- cubic NaTlCu₁₂Al₁₆Th₂O₄₈ (space group Fm3̄, no. 202): DFT-HSE06 computed band gap 2.71 eV
- alpha-Zr₅Si₄: DFT-r2SCAN density 5.67 g/cm^3, energy relative to the most stable decomposition products 0 meV atom⁻¹, cohesive energy of the solid 6.19 eV per atom, electronic density of states at the Fermi level N(EF) 0.52 per eV per atom [observed: density 5.682 g/cm³ (X-ray)]
- orthorhombic GaAlTe₂ (space group Cmc2₁, no. 36): r2SCAN+rVV10 E_form -0.44 eV per atom
- trigonal Hf₂Zr₆N (space group P3̄m1, no. 164), (011̄2) slab: DFT-r2SCAN vacuum work function 3.70 eV